Computed values

Q: What does DFT-r2SCAN give for the (201) face of SmAl₄C₃N [C2/m, No. 12]?
A: The r2SCAN molecular adsorption energy of CH₄ is -0.20 eV.